First-principles data

monoclinic HfO2(-111), starting from the bare surface, with 2 Br put in place of O at 0.8 per nm², recoil ejection of HfBr from the surface, collective kick of the HfBr unit (shared ligands in) along the surface normal, outward, 6 Hf–O and 1 Br–Hf bonds to the surface, Hf at −2.67 Å relative to the highest atom, 1.31 nm² cell, 0 K by DFT-r2SCAN -> mean Bader charge of the O bonded to it (before the kick) -1.32 e
bare cubic TaN(100), distorted, surface Ta atom (bonded to 4 N, and to N of the adsorbate; 0.5 Å below the adsorbate-free surface's top heavy atom) beside intact adsorbed W(NtBu)2(NMe2)2, coverage 0.65 per nm² by RPBE ΔSCF on r²SCAN+rVV10 geometries (remark: its lab check passed, but had no case like this; the thin slab distorts; the surface is metastable, as it has a lower form; the slab is probably too thin, so it may be 0.4 eV off; its calibration, in a metal, may not carry over; at best metastable, as a reacted form is lower; a bond of the surface opens) -> core-level Ta 4f7/2 binding energy (from the Fermi level, calibrated to one measured line) 23.33 eV
α-SiO2 (quartz) (10-10) with 7.6 vicinal Si–OH per nm², etch step (*O)2Si(OH)2 + H2O(g) → (*O)Si(OH)3 + *OH (H2O breaking the Si-O back bond; once the site has reacted with 1 H2O), in-plane cell area of 1.31 nm² by RPBE//r²SCAN+rVV10 (remark: r2SCAN+rVV10 missed its lab check on barriers; a higher saddle may lie on the way) -> activation barrier (from the adsorbed state) 1.93 eV, transition-state energy (relative to the separated reactants) 1.60 eV, reverse barrier 1.23 eV
hydroxylated monoclinic ZrO2(001), with 7.5 bridging OH per nm², band of the bend of OH bonded to two Zr (the 4th highest in wavenumber of 4 such; one mode per cell) at the reacting site after the step O-H* + MoO2Cl2 → O-MoO2Cl* + HCl, 1.1 nm² cell by r²SCAN+rVV10 (remark: not checked against measurements; the product may have lower forms; less sure, as it couples to atoms that were held) -> infrared intensity (per cell, field normal to the surface) 11 km/mol
beta-Ga2O3, nearest-neighbor Ti(Ga)–In(Ga) pair, charge +1, on the Ga site with 6 O at 1.94 to 2.07 Å, atom: O with 1 Ga at 1.87 Å, 1 Ti at 1.87 Å and 1 In at 2.16 Å, 1.9 Å from the defect by HSE06 ΔSCF on r²SCAN geometries (remark: such values missed their lab check) -> core-level O 1s binding-energy shift (relative to the same site in the perfect crystal) 0.69 eV, core-level O 1s binding-energy shift (relative to the mean over O's sites in the perfect crystal) 0.46 eV
amorphous InZnO_x (In/Zn = 5/1), O atom (bonded to 3 In and 1 Zn; 2.91 Å from the defect) at an O vacancy holding one H (charge +1; as H on metal; the missing O was bonded to 3 In; nearest metals In at 1.9 Å, In at 2.0 Å, In at 2.1 Å, Zn at 3.5 Å and In at 3.5 Å) by HSE06 on r²SCAN geometries (remark: such values missed their lab check; a learned potential made the glass; the sign means little, as η is near 1) -> quadrupole coupling C_Q of ¹⁷O 1.84 MHz
glassy phosphosilicate network of composition Si32P4O74 with 0.125 P atoms per Si, reaction P-O + CH3OH → P-OCH3 + H-O of one molecule with one P-O bond, for one 1.59 Å P–O bond chosen for a low-energy transition state, attacked P bonded to 4 O, leaving O bonded to 1 P and 1 Si with a bond angle of 136° by r²SCAN+rVV10 (remark: not checked against measurements; the glass is a bond-switching model) -> energy of the molecule beside the bond before it reacts (relative to the free gas and the empty glass) -0.51 eV
initial complex formed between YCl3 and SiF2 in the gas phase en route to the insertion product Y(SiClF2)Cl2, 2S+1 = 1 by r²SCAN-D4//ωB97X-D3(BJ) (remark: not checked against measurements) -> enthalpy at 298 K relative to the separated reactants -115.8 kJ/mol
glassy HfAl2O5, reaction Hf-O + H2 → Hf-H + H-O of one molecule with one Hf-O bond, single 1.93 Å bond picked for low TS energy, attacked Hf 7-fold coordinated by O, leaving O 2-fold coordinated by Hf, bond angle at that O 150° by PBE0-D3(BJ) on r²SCAN+rVV10 geometries (remark: not checked against measurements; a learned potential made the glass; the search is unsure in glasses with a metal) -> energy of the molecule beside the bond before it reacts (relative to the free gas and the empty glass) 0.49 eV
elementary step AlH(CH3)2* → Al(CH3)2* + H* on the Al-terminated (001) surface of θ-phase CuAl2 at a preadsorbed I coverage of 6.8 nm⁻², A = 1.46 nm² by harmonic transition-state theory on r²SCAN+rVV10//rev-vdW-DF2 (remark: the same calculation in rev-vdW-DF2 missed its lab check on clean surfaces' barriers; the surface itself rearranges; an adsorbed state may be short-lived; the layer rearranges into a higher form than its reference, and a lower one may exist) -> log10 of the forward rate constant in s⁻¹ (200 °C) 4.3, log10 of the forward rate constant in s⁻¹ (300 °C) 5.9, log10 of the forward rate constant in s⁻¹ (400 °C) 7.0
dimerized Ge(100) (2×1) fully covered by OH/H pairs, one per dimer, with the OH groups in line along one side of the row, Sn atom (in C6H18N3Sn; bonded to 3 N, and to O of the surface) of the adsorbed product of the step O-H* + Sn(NMe2)4 → O-Sn(NMe2)3* + HNMe2, surface concentration Γ = 0.78 nm⁻² by HSE06 ΔSCF on r²SCAN+rVV10 geometries (remark: its lab check passed, but had no case like this; its calibration, in a metal, may not carry over; the product may have lower forms; less sure, as electrons probably drifted into a level that the hole pulls down) -> core-level Sn 3d5/2 binding energy (from the vacuum level of the adsorbate-free surface, calibrated to one measured line) 491.31 eV
bilayer of HfSSe (S-Hf-Se from the bottom) in AbC BaC stacking, bottom-up stacking notation, uppercase anions by HSE06 on r²SCAN+rVV10 geometries (remark: not checked against measurements) -> valence band maximum relative to the vacuum above (at Γ) -6.369 eV, share of the valence band maximum on layer 1 from the bottom 16 %, share of the valence band maximum on layer 2 from the bottom 84 %, conduction band minimum relative to the vacuum above (at M) -4.907 eV, share of the conduction band minimum on layer 1 from the bottom 98 %, share of the conduction band minimum on layer 2 from the bottom 2 %
Al1 N1, Hg(Al) defect, charge +1, spin 1, about Cs symmetry, nucleus: Al with 4 N at 1.87 to 1.90 Å, 3.84 Å from the atom with the most spin, mean of 2 alike by PBEsol on HSE06 geometries -> quadrupole coupling eQVzz/h of ²⁷Al -2.92 MHz, net spin on the atom (in its Voronoi cell) 0.006 electrons
CuAu-I ordered In0.5Ga0.5As, nearest-neighbor Sn(In)–C(As) pair, In and Ga in alternate (001) planes (the real alloy is mostly random), charge 0, Cs symmetry, local vibrational mode: the 2nd highest of 3 by DFT-r2SCAN -> share of the mode's kinetic energy (on the defect's C) 0.94, share of the mode's kinetic energy (on a Ga 2.09 Å from the defect's C, the higher in share of 2 such) 0.03, share of the mode's kinetic energy (on a Ga 2.09 Å from the defect's C, the lower in share of 2 such) 0.03, angle of the motion from the c axis (for the defect's C) 88 degrees
cubic C (Fd-3m, cubic), N(C) defect, q = -1 by r²SCAN + T-matrix (remark: not checked against measurements) -> lowest resonant phonon-scattering frequency (sharp or broad, from the scattering phase shifts) 15 THz
HfO2:Nd (Pca2₁, 6.25% cation-site substitution, 1.56% of O sites vacant for charge balance), on a (001) polar-phase template at -2% epitaxial strain, in its own energetically favored orientation, one Hf30Nd2O63 quasirandom configuration by DFT-PBEsol (remark: not checked against measurements) -> shortest edge of the pseudocubic cell 4.940 Å, middle edge of the pseudocubic cell 5.149 Å, longest edge of the pseudocubic cell 5.275 Å
regular O atom near the interface of SiO2 on 4H-SiC(1-100), 1.2 Å into the amorphous SiO2 from interface 2, total charge +1, reaction: H in a bond of the channel → H on the interface's O by r²SCAN + harmonic transition-state theory (remark: one path at one site in one model; the bonds that change differ from those named; only H's modes are counted; no tunnelling; not checked against measurements) -> kinetic isotope effect on the forward rate, hydrogen over deuterium (at 125 °C) 2.9, kinetic isotope effect on the forward rate, hydrogen over deuterium (at 400 °C) 2.0, kinetic isotope effect on the reverse rate, hydrogen over deuterium (at 125 °C) 3.1, kinetic isotope effect on the reverse rate, hydrogen over deuterium (at 400 °C) 2.1
extra W atom in hydrogenated amorphous silicon carbide (SiC:H) with 42% H, charge state 0, averaged over cells by r²SCAN+rVV10 on r²SCAN geometries (remark: not checked against measurements; the glass is a bond-switching model; a lower path may be missing; an electronic state is unsure; a saddle is unconfirmed) -> barrier to migrate 10 Å from its lowest site 7.45 eV
Pca2_1 HfO2:(Y,Ge) with 12.5% Y and 6.25% Ge on the cation sublattice and 3.12% charge-compensating V_O on the O sublattice, σ = 0, single SQS configuration, Hf26Y4Ge2O62 by r²SCAN+rVV10 -> mean static permittivity (at fixed strain) 22.4, static permittivity along the long axis a (at fixed strain) 19.0, static permittivity along b (at fixed strain) 22.6, static permittivity along the polar axis c (at fixed strain) 25.7
YF3(010), ligand transfer F* + AlCl(CH3)2 → Cl* + AlF(CH3)2, which hands Cl to a top Y atom (originally bonded to 8 F), cell area 1.66 nm² by ωB97M-V//r²SCAN+rVV10 (remark: r2SCAN+rVV10 missed its lab check on barriers; a higher saddle may lie on the way; a lower path may exist) -> activation barrier (from the adsorbed state) 0.28 eV, transition-state energy (relative to the separated reactants) -1.28 eV, reverse barrier (from the adsorbed products) 0.78 eV, overall barrier (largest rise from any state to a later one, desorption included) 1.93 eV
H-terminated Si(100)-(2×1) with one H per dimer atom, reaction Si-H* + Ni(acac)2 → Si-Ni(acac)* + Hacac (ligand exchange on a hydrogen-ended surface), surface supercell of 1.18 nm² by rev-vdW-DF2//r²SCAN+rVV10 (remark: not checked against measurements; a structure isn't fully relaxed; crowded by its periodic images) -> activation barrier (from the adsorbed state) 1.04 eV, transition-state energy (relative to the separated reactants) 0.38 eV, reverse barrier (from the adsorbed products) 0.47 eV
substitutional nitrogen impurity (N_O) in an amorphous oxide of Ga and Zn in the atomic ratio 1:1, on a threefold-coordinated O site with Ga (1.85, 1.89 Å) and Zn (1.97 Å) neighbors in the pristine host by DD-PBE0 (remark: a learned potential made the glass; not checked against measurements, and a related check on crystals missed; a single hole may be bound too weakly; one site in one model; includes a lasting rearrangement of the glass) -> effective correlation energy U 0.18 eV
amorphous mixed oxide of indium, gallium and zinc in the atomic proportions 5:1:6, O atom (bonded to 1 In, 1 Ga and 1 Zn; 2.95 Å from the defect) at an O vacancy holding two H (charge +2; as one H on metal and a hydroxyl; the missing O was bonded to 4 Zn; nearest metals Zn at 1.9 Å, Zn at 1.9 Å, Zn at 2.0 Å, Zn at 2.0 Å and Ga at 3.6 Å) by DFT-r2SCAN (remark: such values missed their lab check; a learned potential made the glass) -> quadrupole coupling C_Q of ¹⁷O 4.75 MHz, field-gradient asymmetry η 0.16
alpha-Al2O3 (R-3c), Re on Al's site, net spin 0 μB at charge +4 and 1 μB at charge +3 by DFT-r2SCAN (remark: an unsure charge correction; this method missed its lab check) -> transition level above valence band (+4/+3) 0.02 eV, transition level below conduction band (+4/+3) 7.13 eV